* TiSi2 (Fddd), C54 structure, axes b < a < c, in hydrostatic tension: RPBE (remark: past the first instability in r2SCAN) hydrostatic tensile stress at a mean linear strain of 9.5% 19.5 GPa, hydrostatic tensile stress at a mean linear strain of 10% 19.5 GPa, hydrostatic tensile stress at a mean linear strain of 10.2% 19.6 GPa, hydrostatic tensile stress at a mean linear strain of 10.5% 19.6 GPa, hydrostatic tensile stress at a mean linear strain of 11% 19.6 GPa, hydrostatic tensile stress at a mean linear strain of 12% 19.8 GPa
* AlAs (F-43m), in hydrostatic tension: DFT (PBEsol) hydrostatic tensile stress at a mean linear strain of 0.8% 1.65 GPa, hydrostatic tensile stress at a mean linear strain of 2% 3.78 GPa, hydrostatic tensile stress at a mean linear strain of 4% 6.58 GPa, hydrostatic tensile stress at a mean linear strain of 6% 8.62 GPa, hydrostatic tensile stress at a mean linear strain of 8% 10.0 GPa, hydrostatic tensile stress at a mean linear strain of 10% 11.0 GPa
* NbN (Fm-3m), in hydrostatic tension: DFT (PBEsol) (remark: in r2SCAN the structure is unstable, or nearly so, even before it's strained) hydrostatic tensile stress at a mean linear strain of 12% 52.9 GPa, hydrostatic tensile stress at a mean linear strain of 14% 54.1 GPa, hydrostatic tensile stress at a mean linear strain of 16% 54.3 GPa, hydrostatic tensile stress at a mean linear strain of 18% 53.8 GPa, hydrostatic tensile stress at a mean linear strain of 20% 52.7 GPa
* CdTe (F-43m), in hydrostatic tension: r2SCAN meta-GGA (remark: past the first instability in r2SCAN) hydrostatic tensile stress at a mean linear strain of 12% 6.18 GPa, hydrostatic tensile stress at a mean linear strain of 14% 6.29 GPa, hydrostatic tensile stress at a mean linear strain of 16% 6.27 GPa, hydrostatic tensile stress at a mean linear strain of 18% 6.16 GPa, hydrostatic tensile stress at a mean linear strain of 20% 5.99 GPa
* GeTe (R3m, rhombohedral), polar rhombohedral structure, in hydrostatic tension: RPBE hydrostatic tensile stress at a mean linear strain of 0.8% 0.37 GPa, hydrostatic tensile stress at a mean linear strain of 2% 0.79 GPa, hydrostatic tensile stress at a mean linear strain of 2.5% 0.84 GPa, hydrostatic tensile stress at a mean linear strain of 3% 0.91 GPa, hydrostatic tensile stress at a mean linear strain of 3.2% 0.88 GPa, hydrostatic tensile stress at a mean linear strain of 3.5% 0.84 GPa